DFT results

With HSE06, we obtain for a (100) slab of Cd4HgSe5 in I-4m2, #119 (d_slab = 4.3 Å) a computed Eg (direct) of 2.443 eV. With r2SCAN+rVV10, we obtain for MgZn2CoF8 in P-1, #2 a net spin moment of 0.25 μB/atom. Calculations on Pt4Sn in I4/m, #87 with PBEsol yield a computed band gap Eg of 0.00 eV. Calculations on TiWCoPt in Pmmm, #47 with r²SCAN yield an a of 3.664 Å, a lattice parameter b of 3.862 Å and a unit-cell edge length c of 3.954 Å.